Computed values

LAK predicts that LiAlTi2O6 in Pmm2 (on the lattice of LiAlZr2O6) (remark: doubtful: the cells may differ in a second way, such as a distortion that only some of them made, so their differences needn't come from the stated change) has a harmonic average of the effective mass of holes over crystal directions of 2.063 mₑ.

GGA-PBE predicts that HfZrO4 in Pmmn (remark: doubtful) has a harmonic average of the effective mass of holes over crystal directions of 1.262 mₑ.

r²SCAN predicts that CdMg3S3Te in P3m1 (+1% biaxial strain in the (0001) plane) has a harmonic average of the effective mass of holes over crystal directions of 0.510 mₑ, a ΔE vs. the undeformed cell of 1.284 meV per atom and a mean in-plane stress (negative in compression) of 0.858 GPa.

r²SCAN predicts that GaAlAs2 in P3m1 (+1.2% biaxial strain in the (0001) plane) has a harmonic average of the effective mass of holes over crystal directions of 0.216 mₑ, a ΔE vs. the undeformed cell of 3.438 meV per atom and a mean in-plane stress (negative in compression) of 2.029 GPa.

WC predicts that the magnesium zinc oxide MgZnO2 in No. 115 (-1.6% biaxial strain in the (110) plane) has a harmonic average of the effective mass of holes over crystal directions of 0.730 mₑ.

GFN1-xTB (tight binding) gives ZrTi3O8 in Immm (-1% biaxial strain in the (001) plane) a harmonic average of the effective mass of holes over crystal directions of 0.878 mₑ, a ΔE vs. the undeformed cell of 2.529 meV per atom and a mean in-plane stress (negative in compression) of -4.281 GPa.

r²SCAN+rVV10 predicts that a sheet of MoSeTe has a harmonic average of the effective mass of holes over crystal directions of 0.681 mₑ.

GGA-PBEsol predicts that GaAl5P3As3 in No. 156 (+2% biaxial strain in the (0001) plane, other dimensions held) has a harmonic average of the effective mass of holes over crystal directions of 0.260 mₑ, a ΔE vs. the undeformed cell of 9.995 meV per atom and a mean in-plane stress (negative in compression) of 3.554 GPa.

GGA-PBEsol gives InVO4 in I41/a (+0.75% uniaxial strain along [110]) (remark: doubtful) a harmonic average of the effective mass of holes over crystal directions of 1.896 mₑ.

GGA-PBE gives scandium niobate (ScNbO4) in No. 65 a harmonic average of the effective mass of holes over crystal directions of 2.175 mₑ.

GGA-PBE gives the strontium hafnium lead oxide Sr2HfPbO6 in No. 87 (remark: doubtful) a harmonic average of the effective mass of holes over crystal directions of 3.120 mₑ.

GGA-PBE predicts that Pb2SnHf3O9 in P4/mmm (remark: doubtful) has a harmonic average of the effective mass of holes over crystal directions of 0.489 mₑ.

PBE+D3(BJ) predicts that In5Ga3Se6S2 in No. 156 (-0.8% uniaxial strain along [0001]) has a harmonic average of the effective mass of holes over crystal directions of 0.179 mₑ, a ΔE vs. the undeformed cell of 0.219 meV per atom and a uniaxial stress (tension positive) of -0.298 GPa.

TPSS predicts that LiHNb2O6 in No. 146 (at 3 GPa) has a harmonic average of the effective mass of holes over crystal directions of 1.671 mₑ.

PBE+D3(BJ) gives Sn2S3Se in No. 26 (remark: doubtful) a harmonic average of the effective mass of holes over crystal directions of 0.820 mₑ.

r²SCAN predicts that TlMnF3 in Pm-3m (remark: doubtful) has a harmonic average of the effective mass of holes over crystal directions of 3.763 mₑ.

GGA-PBE gives KNaH2Te2 in No. 6 (+2.4% uniaxial strain along [010]) a harmonic average of the effective mass of holes over crystal directions of 0.646 mₑ, a ΔE vs. the undeformed cell of -0.095 meV per atom and a uniaxial stress (tension positive) of 0.011 GPa.

GGA-PBEsol predicts that the strontium scandium tantalum oxide Sr2ScTaO6 in No. 123 (remark: doubtful) has a harmonic average of the effective mass of holes over crystal directions of 1.504 mₑ.

GGA-PBEsol predicts that the indium aluminum oxide InAlO3 in No. 12 (+4.5% uniaxial strain along [001]) (remark: doubtful) has a harmonic average of the effective mass of holes over crystal directions of 3.284 mₑ.

r²SCAN gives Sn2SO3 in R-3m (remark: doubtful) a harmonic average of the effective mass of holes over crystal directions of 5.819 mₑ.

revTPSS gives monoclinic tungstic oxide in No. 14 (remark: doubtful: the cell's symmetry or starting geometry may have kept it from a lower structure) a harmonic average of the effective mass of holes over crystal directions of 1.617 mₑ.

rVV10 predicts that vacancy-ordered double perovskite cesium hexachlorostannate(IV) (remark: doubtful) has a harmonic average of the effective mass of holes over crystal directions of 1.523 mₑ.

vdW-DF-cx predicts that GeSiC2 in No. 187 (-1% uniaxial strain along [0001]) has a harmonic average of the effective mass of holes over crystal directions of 0.473 mₑ.

GGA-PBEsol predicts that the scandium tantalum oxide Sc3TaO7 in No. 20 (+2% biaxial strain in the (001) plane) (remark: doubtful) has a harmonic average of the effective mass of holes over crystal directions of 1.526 mₑ.

DFT-LDA gives the indium gallium aluminum phosphide In2GaAl2P5 in No. 44 a harmonic average of the effective mass of holes over crystal directions of 0.368 mₑ.

GGA-PBEsol predicts that CdZn4Se5 in R3m (-0.5% biaxial strain in the (0001) plane) has a harmonic average of the effective mass of holes over crystal directions of 0.279 mₑ, a ΔE vs. the undeformed cell of 0.534 meV per atom and a mean in-plane stress (negative in compression) of -0.582 GPa.

PBEsol+D3 predicts that alpha-cristobalite-like carbon dioxide (-2.4% biaxial strain in the (001) plane) has a harmonic average of the effective mass of holes over crystal directions of 1.386 mₑ.

GGA-PBEsol gives silicon dioxide (SiO2) in No. 9 (-2.4% uniaxial strain along [010]) (remark: doubtful) a harmonic average of the effective mass of holes over crystal directions of 2.348 mₑ.

SCAN predicts that GeS2 in Ibam (+2.4% biaxial strain in the (001) plane, other dimensions held) has a harmonic average of the effective mass of holes over crystal directions of 2.098 mₑ.

PBE+D3(BJ) predicts that the hafnium zirconium tin sulfide Hf2Zr2SnS10 in No. 164 has a harmonic average of the effective mass of holes over crystal directions of 0.709 mₑ.

mBJ predicts that InSi2VO8 in No. 119 has a harmonic average of the effective mass of holes over crystal directions of 2.539 mₑ.

GGA-PBEsol gives BaCdAsF in No. 129 (+1% uniaxial strain along [001]) a harmonic average of the effective mass of holes over crystal directions of 0.348 mₑ, a ΔE vs. the undeformed cell of 0.232 meV per atom and a uniaxial stress (tension positive) of 0.435 GPa.